Calculated properties

* orthorhombic Ga2TeSe (space group Fmmm, #69): PBE maximum distance from Ga to its first-shell neighbors 3.421 Å